Calculated properties

Formula, Space group, System, Functional, Remark, Result
single adatom of In at a step of type A (square microfacet) on Au(111), -, -, transition-state theory on r²SCAN+rVV10, "this method missed its lab check on barriers; the prefactor is assumed, and may be tenfold off; only a scale, as the barrier is under 3 kT", rate per path of descending the step by exchange (250 °C) 1.1e+11 s⁻¹; rate per path of descending the step by exchange (400 °C) 1.7e+11 s⁻¹
atomic H adsorbed on Ni/Si-terminated NiSi(111) precovered with 1.3 (EtCp) per nm², -, A = 1.54 nm², optB88-vdW//rev-vdW-DF2, the same calculation in rev-vdW-DF2 missed its lab check on clean surfaces; the clean surface's cell may differ in width, change in adsorption energy from the clean surface (positive if weaker) -0.02 eV
hydroxylated m-HfO2(-111) with terminal and bridging OH coverages of 2.3 and 2.3 nm⁻², -, "Cl atom (bonded to Nb, and to Hf of the surface; Cl-Nb 2.58 Å, Cl-surface Hf 2.81 Å) of intact adsorbed NbCl5, adsorbed at an areal density of 0.76/nm²", r²SCAN ΔSCF on r²SCAN+rVV10 geometries, not checked against measurements; a bond of the surface opens, "core-level Cl 2p3/2 binding-energy shift (relative to Cl bonded to Nb in gaseous NbCl5, a mean over 5 such atoms) -2.15 eV; initial-state part of the Cl 2p3/2 shift (relative to Cl bonded to Nb in gaseous NbCl5, a mean over 5 such atoms) -1.15 eV; final-state (screening) part of the Cl 2p3/2 shift (relative to Cl bonded to Nb in gaseous NbCl5, a mean over 5 such atoms) -1.00 eV"
MgZn3Se4, P-43m, "tantalum on the magnesium site, ordered phase of the alloy, optimal growth conditions for incorporation, chemical potentials of -0.07 eV (Ta) and -1.49 eV (Mg) relative to their elemental references", r²SCAN with HSE06 band edges, an unsure finite-size correction; not checked against measurements, formation energy with Fermi level at valence band top (charge +3) -1.28 eV
ScAl, Pm-3m, "free-standing 1.32 nm diameter [100] nanowire, 24-atom Al12Sc12 repeat unit, axial transport at 300 K", PBEsol on rescaled r²SCAN geometries, not checked against measurements, ballistic conductance 8.12 G₀; ballistic conductance per cross-sectional area 0.468 ×10¹⁵ S/m²; ratio to the bulk's ballistic conductance per area 1.26; ratio to the bulk's conductivity (at the same constant relaxation time) 0.743; share of the ballistic conductance in the majority spin channel 50 %
MoSi2, I4/mmm, "off-stoichiometric, +0.2 at.% Mo", PBEsol + transition-state theory with r²SCAN vibrations, the same calculation in r2SCAN missed its lab check on diffusion in compounds; may not be converged with the cell's size; a lower path may exist, Arrhenius activation energy at 300 °C of the net-transport (not tracer) diffusivity of Si (along c) 2.17 eV; log10 of the net-transport (not tracer) diffusivity of Si in cm²/s at 100 °C (along c) -31.3; log10 of the net-transport (not tracer) diffusivity of Si in cm²/s at 300 °C (along c) -21.1; log10 of the net-transport (not tracer) diffusivity of Si in cm²/s at 400 °C (along c) -18.2
amorphous InGaZnO4 (cooled at 3 K/ps), -, "O atom (bonded to 1 In, 2 Ga and 1 Zn; 2.93 Å from the defect) at an O vacancy with one H 2.9 Å away (charge -1; as H on metal; the missing O was bonded to 3 In; the metals nearest to the vacant site are In at 1.9 Å, In at 1.9 Å, In at 2.0 Å, Zn at 2.9 Å and Ga at 3.5 Å)", LAK on r²SCAN geometries, "such values missed their lab check; a learned potential made the glass; metals trap two of the electrons, and in HSE06 such forms are almost never as stable as charge +1; includes a lasting rearrangement of the glass", quadrupole coupling C_Q of ¹⁷O 3.20 MHz
decomposition of surface-bound Rh(cyclo-CCHCHCHCH)(CO)2 to adsorbed Rh(CO)2 and adsorbed cyclo-CCHCHCHCH on rhodium (100), -, -, rev-vdW-DF2, -, Rh-C distance in the transition state (breaking bond) 2.92 Å; magnitude of the transition state's imaginary frequency (rigid slab) 57 cm-1; net Bader charge on the adsorbate in the transition state -0.59 e; zero-point correction to the forward barrier -0.02 eV
clean AlN(10-10), -, "surface Al atom (bonded to 3 N, and to F of the adsorbate; 0.1 Å above the adsorbate-free surface's top heavy atom) beside reacted hexafluoroacetylacetone (enol) (split into C5H2F5O2 (on Al and N) and F (on Al)), adsorbed at an areal density of 1.08/nm²", r²SCAN ΔSCF on r²SCAN+rVV10 geometries, "its lab check passed, but had no case like this; its calibration, in a metal, may not carry over; other products may be lower", "core-level Al 2p3/2 binding energy (from the vacuum level of the adsorbate-free surface, calibrated to one measured line) 77.47 eV"
"β-Si3N4(0001) with 6.0 NH2 and 6.0 NH per nm², after adding 2.7 HCl per nm²", -, "one impact of a neutral 25 eV Ar atom, incident along the normal, aimed at a point 0.1 Å from the highest Si atom, on a line that passes 1.66 Å from H 4.3 Å above the top and 1.73 Å from N 3.3 Å above the top, slab at 0 K, depths below the host's highest atom, negative above it", r²SCAN molecular dynamics, "one trajectory, not a mean", distance from the projectile to its nearest atom (at 335.2 fs) 2.92 Å
monoclinic ZrO2, P21/c, "C on O's site next to Sc on Zr's site, charge 0, spin 1/2, on the O site with 3 Zr at a mean 2.09 Å, about C1 symmetry", DD-PBE0 on HSE06 geometries, this charge is never the stable one, net spin on all the C atoms 0.63 electrons; net spin on all the O atoms 0.23 electrons; net spin on all the Sc atoms 0.05 electrons; net spin on all the Zr atoms 0.09 electrons
Ta4N3, I4/mmm, "bismuth on the tantalum site, vacancy-ordered rock-salt structure, lowest-energy inequivalent site", RPBE on r²SCAN geometries, not checked against measurements, solution energy (against bulk Bi and bulk Ta) 5.37 eV
Al, Fm-3m, hydrogen at an interstitial site paired with a single vacancy, PBEsol + defect scattering theory, -, residual resistivity in the dilute limit 1.96 μΩ cm per at.%
amorphous In-Zn oxide (In:Zn = 1:1), -, "11 O atoms (those within 4 Å of the defect) at interstitial H (charge -1; as H on metal; nearest metals Zn at 1.7 Å, Zn at 1.7 Å, Zn at 2.1 Å, In at 3.4 Å and Zn at 3.5 Å)", r2SCAN meta-GGA, "not checked against measurements; a learned potential made the glass; usually not the lowest form at this charge; includes a lasting rearrangement of the glass; without the cell's charged background, about 0.2 eV higher per unit of positive charge", mean initial-state O 1s binding-energy shift (relative to the same atoms without the defect) -0.07 eV
"dissociation of adsorbed Nb(CH3)3Cl2 into adsorbed Nb(CH3)3Cl and Cl on the H-covered, Si-terminated NbSi2(10-12) surface (9.8 H nm⁻²)", -, A = 1.53 nm², harmonic transition-state theory on rev-vdW-DF2, "this method missed its lab check on clean surfaces' barriers; the layer rearranges into a higher form than its reference, and a lower one may exist; the saddle has no imaginary mode on a rigid slab; the surface itself rearranges; may be too fast, as any rise to the separated fragments isn't counted", log10 of the forward rate constant in s⁻¹ (200 °C) 8.3; log10 of the forward rate constant in s⁻¹ (300 °C) 9.2; log10 of the forward rate constant in s⁻¹ (400 °C) 9.9
a single Ta adatom on Cu(111) under 1.5% of biaxial tension, -, -, r²SCAN+rVV10, this method missed its lab check on metal adatoms, adsorption energy from the free atom (negative if bound) -4.116 eV
pristine W(110), -, "C atom (bonded to H and 2 C, and to 3 W of the surface) of intact adsorbed (benzene)(1,3-cyclohexadiene)ruthenium, adsorbed at an areal density of 0.88/nm²", r²SCAN ΔSCF on r²SCAN+rVV10 geometries, "its lab check passed, but had no case like this; partly dissociated, with a bond stretched by over 18%", "core-level C 1s binding energy (from the Fermi level, calibrated to one measured line) 284.75 eV"
"polar o-phase ZrO2 (Pca2_1) doped with Mg on 3.12% of cation sites, with 1.56% of the O sites vacant for charge compensation and a further 1.56% vacant uncompensated", -, "zero pressure, single Zr31MgO62 SQS realization, lowest switching path found with all atoms free to move independently, 32 f.u.", HSE06 on r²SCAN+rVV10 geometries, -, computed band gap (at the transition state) 2.3 eV
BiSbTe3, P2/m, "titanium on the bismuth site, alloy with ordered site occupancies", DD-RSH-CAM, "an unsure finite-size correction; spin-orbit coupling matters here, and is left out; less sure for a partly filled d or f shell; a charge may not be stable; this method missed its lab check", transition level above valence band (0/-1) 0.44 eV; transition level below conduction band (0/-1) 0.03 eV
polar orthorhombic (Pca21) ZrO2 with Eu on 6.25% of the cation sites and compensating vacancies on 1.56% of the O sites, -, "stress-free, one quasi-random Zr30Eu2O63 cell, single domain, axis 1 the long one and 3 along the polarization as counted from fluorite", DFT (PBEsol), not checked against measurements, "piezoelectric constant d33 -1.9 pm/V; piezoelectric constant d31 0.5 pm/V; piezoelectric constant d32 -3.7 pm/V; piezoelectric constant d15 -0.4 pm/V; piezoelectric constant d24 12.9 pm/V; piezoelectric constant d33,f of a clamped film (along c) -3.08 pm/V"
Si–N bond cleavage by aqueous OH⁻ in the silicon nitride cluster model SiF3-NHSiH3, -, "2 additional explicit water molecules, 1 M etchant, associative mechanism", ωB97M-V/SMD//B3LYP-D4, this method missed its lab check; ωB97M-V's Si-N barriers are far below those from measured etch rates, "Gibbs energy barrier at 25 °C (largest rise from the reactants or any minimum reached first) 63.8 kJ/mol; log10 of the Eyring rate per bond in s⁻¹ (25 °C, 1 mol/L of etchant) 1.6"
rutile SnO2(110) fluorinated to a coverage of 9.3 F atoms/nm², -, "reaction Sn(C2H5)4* → Sn vacancy + Sn(C2H5)4(g) at a top Sn atom (originally bonded to 5 O and 1 F), cell area 1.29 nm²", r²SCAN+rVV10, not checked against measurements; a state may be metastable; sensitive to the slab's thickness, desorption energy of the etch product 1.13 eV
amorphous In-Zn oxide (In:Zn = 1:5), -, O vacancy holding one H (charge -1; with two electrons trapped on metals), r2SCAN meta-GGA, "not checked against measurements; a learned potential made the glass; without the cell's charged background, about 0.2 eV higher per unit of positive charge; with the core hole its sign may differ; most sites may ionize in a larger cell; some sites include a lasting rearrangement of the glass; most sites are probably less stable than at charge +1", "initial-state O 1s binding-energy shift (averaged over the O within 4 Å of the defect, relative to the same atoms without it, mean over 19 sites) -0.06 eV; initial-state O 1s binding-energy shift (averaged over the O within 4 Å of the defect, relative to the same atoms without it, lowest of 19 sites) -0.18 eV; initial-state O 1s binding-energy shift (averaged over the O within 4 Å of the defect, relative to the same atoms without it, highest of 19 sites) 0.07 eV"
amorphous GaZnO_x (Ga/Zn = 2/1), -, "Ga atom (neighbours O at 1.82, 1.84 and 1.88 Å; H at 1.58 Å; nearest metal Zn at 2.90 Å; 1.58 Å from the defect) at an O vacancy with one H 4.1 Å away (charge -1; as H on metal; the missing O was bonded to 2 Ga and 1 Zn; the metals nearest to the vacant site are Zn at 1.3 Å, Ga at 1.4 Å, Ga at 2.5 Å, Ga at 3.3 Å and Ga at 3.7 Å)", HSE06 ΔSCF on r²SCAN geometries, "not checked against measurements; a learned potential made the glass; metals trap two of the electrons; includes a lasting rearrangement of the glass; without the cell's charged background, about 0.2 eV higher per unit of positive charge", core-level Ga 2p binding-energy shift (relative to its element's mean in the defect-free film) -0.13 eV
reaction Ni(dmap)2* → Ni(CH3N(CH3)CH2C(CH3)O)(dmap)* + H* on Al-terminated NiAl(100), -, dmap: 1-dimethylamino-2-propoxide, RPBE//rev-vdW-DF2, "the barrier may be too low, as DFT didn't follow the whole path", energy of the transition state relative to the gas-phase reactant -2.29 eV
initial complex of MoO2(CH3)Cl with Al(CH3)3 on the gas-phase ligand-exchange pathway to MoO2(CH3)2 + Al(CH3)2Cl, -, 2S+1 = 1, ωB97M-V//ωB97X-D3(BJ), not checked against measurements, enthalpy at 298 K relative to the separated reactants -81.3 kJ/mol
amorphous In-Ga-Zn-O (In:Ga:Zn = 5:1:6), -, "Zn atom (bonded to 4 O; 2.97 Å from the defect) at interstitial H (charge -1; as a hydroxyl; nearest metals Zn at 2.3 Å, Zn at 2.4 Å, Zn at 2.5 Å, In at 2.5 Å and Zn at 2.8 Å)", r2SCAN meta-GGA, "such values missed their lab check; a learned potential made the glass; it may ionize in a larger cell; metals trap two of the electrons, and in HSE06 such forms are almost never as stable as charge +1", quadrupole coupling C_Q of ⁶⁷Zn 20.0 MHz; field-gradient asymmetry η 0.48
a single In adatom on monolayer 1T-HfS2, -, -, transition-state theory on HSE06//r²SCAN+rVV10 with r²SCAN+rVV10's prefactor, "the same calculation in r2SCAN+rVV10 missed its lab check on barriers; the program warned about an electronic state; may depend on the cell and k-mesh; only a scale, as the barrier is under 3 kT", rate per path of hopping in the easiest direction (100 °C) 6.7e+10 s⁻¹; rate per path of hopping in the easiest direction (250 °C) 1.5e+11 s⁻¹; rate per path of hopping in the easiest direction (400 °C) 2.4e+11 s⁻¹
Al replacing Zr near the interface of an amorphous ZrO2 layer on amorphous Al2O3, -, "d = 1.3 Å from interface 1 into a-ZrO2, local coordination 7 × O", HSE06 hybrid DFT, one site in one model, "net spin moment (charge state +1) 0.00 μB; length of the Al atom's shortest bond, to O (charge state +1) 1.747 Å; intrinsic atomic orbital (IAO) charge of the Al atom (charge state +1) 1.29 e"
amorphous In-Ga-Zn-O (In:Ga:Zn = 1:3:2), -, "O atom (neighbours Ga at 1.84 Å (which has 4 O), Zn at 1.90 Å (3 O), Zn at 2.13 Å (4 O), In at 2.37 Å (6 O); 3.01 Å from the defect) at an O vacancy (charge +2; the missing O was bonded to 1 In, 1 Ga and 1 Zn; nearest metals Zn at 2.4 Å, In at 2.9 Å, Ga at 3.2 Å, Ga at 3.3 Å and Ga at 3.4 Å), convolved with a 1 eV broadening function, energies calibrated on the observed peak of ZnO", r²SCAN with half a core hole, not checked against measurements; a learned potential made the glass, peak cross-section of the O K-edge absorption (1st of 2 peaks) 1.31 Mb; peak cross-section of the O K-edge absorption (2nd of 2 peaks) 0.44 Mb
"Si0.5Ge0.5(100)-(2×1), with one Cl on each dimer atom", -, "F atom (bonded to Si of the surface) of reacted NF3 (split into FN (on Ge and Si), F (on Si) and F (on Ge)), coverage 0.82 per nm²", PBEsol ΔSCF on r²SCAN+rVV10 geometries, one random arrangement of the alloy; other products may be lower, "core-level F 1s binding energy (from the vacuum level of the adsorbate-free surface, calibrated to one measured line) 691.38 eV"
amorphous GaZnO_x (Ga/Zn = 1/5), -, "Ga atom (with a share of the trapped electrons; neighbours O at 1.89, 1.91 and 1.92 Å; nearest metal Zn at 2.68 Å; 1.46 Å from the defect) at an O vacancy (charge 0; the missing O was bonded to 1 Ga and 2 Zn; nearest metals Ga at 1.5 Å, Zn at 1.5 Å, Zn at 1.8 Å, Ga at 3.1 Å and Zn at 3.2 Å)", r²SCAN ΔSCF, not checked against measurements; a learned potential made the glass, core-level Ga 2p binding-energy shift (relative to its element's mean in the defect-free film) -0.12 eV